First-principles data

C substituting for Si at the Σ3 (112)[1-10] symmetric tilt grain boundary in fluorite CoSi2, 0.96 solute atoms/nm²
functional: r²SCAN + Landauer transport
remark: this method missed its lab check on pure metals' clean boundaries; may not be converged
specific resistance added to the clean boundary's: 0.15 fΩ m²
specific resistance: 1.86 fΩ m²
mean electron reflection probability: 60.1 %
Landauer conductance per area: 0.3233 ×10¹⁵ S/m²